First-principles data

## Pb2SrS3 (P-3m1), on the lattice of Ba2SrS3
DD-RSH-CAM results
calculated min. direct gap: 2.014 eV

## CsTlSiCl5Br (Imm2, No. 44), on the lattice of CsTlGeCl5Br
r2SCAN meta-GGA results
calculated min. direct gap: 3.248 eV

## TiS2 (P63mc)
HSE12 results
calculated min. direct gap: 1.419 eV

## YAgF4 (P4/mmm, No. 123), on the lattice of LaAgF4
PBE0-1/3 results
calculated min. direct gap: 6.435 eV
median optical transition energy E_med: 14.95 eV

## Mg4Al3GaAs4O4 (P1, No. 1)
HSE06 hybrid DFT results
calculated min. direct gap: 2.098 eV

## InAl2P3 (I-4m2)
HSE06 hybrid DFT results
calculated min. direct gap: 2.571 eV

## zinc-blende ZnS (F-43m), +2.25% shear strain between [110] and [001]
HISS results
calculated min. direct gap: 3.859 eV
strain energy Es: 1.620 meV atom⁻¹
shear stress: 1.179 GPa
experimental value: unstrained ZnS (zincblende, F-43m): band gap 3.7 eV (300 K)

## ordered Mg0.75Zn0.25Se (P-43m, No. 215)
GGA-PBEsol results
calculated min. direct gap: 2.081 eV